Simulation summary

[PBEsol on rescaled r2SCAN geometries] orthorhombic PtSi (platinum silicide) (space group Pnma), free-standing [100] NW (diameter 0.64 nm), wire stoichiometry Pt6Si6, 12 atoms in the 1D unit cell (remark: this method missed its lab check on elements' work functions; partly reconstructed from the ideal cut; counted from a Fermi level inside its gap): WF = 4.69 eV
[rev-vdW-DF2] CHC on Si-terminated t-WSi2(112), periodic surface cell of 1.24 square nanometres (remark: the surface itself rearranges): eΦ at an adsorbate coverage of 6.4 per nm² = 3.94 eV, average net Bader charge on each adsorbate at 6.4 nm^-2 = -2.23 e, eΦ at an adsorbate coverage of 8.0 per nm² = 4.14 eV, average net Bader charge on each adsorbate at 8.0 nm^-2 = -1.85 e, eΦ at an adsorbate coverage of 8.8 per nm² = 3.90 eV, average net Bader charge on each adsorbate at 8.8 nm^-2 = -1.87 e